First-principles data

formula	system	method	remark	result
Ti diffusion along the coincidence interface of Ru(0001) with Ti-terminated TiN(111)	matched at 16:13 surface cells, rotated by 13.9°, TiN strained by 0.3% and 0.3%	DFT-PBEsol	the same calculation in r2SCAN missed its lab check; an idealized interface	migration barrier of the pair of substitutional Ti and a vacancy on Ru sites (along [2-1-10]) 2.57 eV; migration barrier of the pair of substitutional Ti and a vacancy on Ru sites (along [01-10]) 2.57 eV
Ti diffusion along the (11-21)[1-100] symmetric tilt grain boundary in hcp Ru	-	RPBE	the same calculation in r2SCAN missed its lab check	migration barrier of the pair of substitutional Ti and a vacancy on Ru sites (along [1-100]) 1.39 eV; migration barrier of the pair of substitutional Ti and a vacancy on Ru sites (along [11-2-6]) 1.41 eV